First-principles data

1. Ge4Se3Te (P21/m), freestanding sheet, 1 layer: mBEEF VBM depth below vacuum 4.83 eV
2. Al5Ga3Ge4O20 (P1): OFR2 (remark: doubtful: it includes the strain energy of another functional's geometry) Ga2GeO5–Al2GeO5 mixing energy (Pnnm endmembers as reference) 2.187 meV per atom
3. LaZn2GaGe (lanthanum zinc gallium germanide) (Imm2), (100) face, 8.5 Å film: SG4 (remark: doubtful: it includes the strain energy of another functional's geometry) surface energy γ 1.14 J m⁻²
4. cubic rubidium nickel trifluoride (Pm-3m), Fe substituting for Ni (Fe_Ni), 1 in 6: r2SCAN (remark: doubtful: the run may have ended in a false, metastable or unconverged electronic or spin state) total spin magnetic moment of the cell 2 Bohr magnetons, largest on-site spin moment 3.541 Bohr magnetons
5. IrGeSe, thin film exposing the (001) face, about 14 Å thick (on the ordered crystal's own axes), with Te for the outermost Se: HISS theoretical E_gap 0.00 eV
6. Hf2TiN (hafnium titanium nitride) (Immm): r2SCAN+SOC theoretical E_gap 0.00 eV
7. Mg3ZnAl3 intermetallic (P63/m), Hg substituting for Al (Hg_Al), 1 in 12: PBEsol (remark: doubtful) average DOS within approximately ±0.4 eV of the Fermi level 0.359 states/eV per atom
8. Ti3V2N4 (titanium vanadium nitride) (C2/m), (001) face, 6.2 Å film: LDA (remark: doubtful: it includes the strain energy of another functional's geometry) surface energy γ 2.71 J m⁻²
9. Sc4GaN3 (P63/mmc), S substituting for N (site 1 of 2), 16.7% S: r2SCAN average DOS within approximately ±0.4 eV of the Fermi level 0.289 states/eV per atom
10. La2Ni3AlGe4 (C222), In substituting for Ge (site 1 of 3), 1 in 12: PBEsol average DOS within approximately ±0.4 eV of the Fermi level 0.436 states/eV per atom
11. WMo8Pt3 (P2/m), neutral Pt-on-Mo antisite (site 5 of 5), 24-atom cell: vdW-DF-cx average DOS within approximately ±0.4 eV of the Fermi level 0.796 states/eV per atom
12. HgZnSe2 (mercury zinc selenide) (Pmn21), neutral missing Zn atom (V_Zn), 32-atom cell: PBEsol average outward displacement of the defect's nearest neighbors -0.151 Å, largest host-atom relaxation distance 0.276 Å
13. ZrInSeS(11-20) surface (R3m), 7.2 Å film: r2SCAN surface energy γ 0.58 J m⁻²
14. Mg2Cd2STe3 (Cm): HISS CBM effective mass 0.19 mₑ
15. TaMo2B2 (tantalum molybdenum boride) (P4/mbm): PBEsol average DOS within approximately ±0.4 eV of the Fermi level 0.469 states/eV per atom
16. MgAg2GeS4 (Pmn21): PBEsol bulk modulus B0 61 GPa
17. rhodium bromide (C2/m), freestanding sheet, 1 layer: HSE06+D3 theoretical direct gap Eg,dir 3.002 eV
18. Sc4FeAl3 (P4/mmm), (110) surface, 9.1 Å film: PBEsol mean nearest-neighbor separation 2.777 Å, distance between the top and bottom atomic planes of the slab 7.168 Å, min. internuclear distance 2.513 Å
19. 1T-stannic selenide, P substituting for Sn (P_Sn), 1 in 9: LDA (remark: doubtful) total spin magnetic moment of the cell 0.005 Bohr magnetons, largest on-site spin moment 0.000 Bohr magnetons
20. NbTi5O12 (niobium titanium oxide) (C2/m): r2SCAN average DOS within approximately ±0.4 eV of the Fermi level 0.453 states/eV per atom
21. Be2SeTe (I-42d), I substituting for Se (I_Se), 1 in 16: HSE06 theoretical largest spacing between adjacent energy levels near the Fermi level 2.774 eV, theoretical HOMO-LUMO gap 0.000 eV
22. dinickel boride (I4/mcm), S substituting for B (S_B), 1 in 8: HSE06 average DOS within approximately ±0.4 eV of the Fermi level 0.317 states/eV per atom
23. TiMo2 intermetallic (P-3m1): PET-MAD-S 1.6 (machine-learned potential) bulk modulus B0 178 GPa
24. Magnéli phase Ti6O11 (P-1), F substituting for O (site 1 of 11), 1 in 22: SevenNet-l3i5 (machine-learned potential) substitution energy 0.21 eV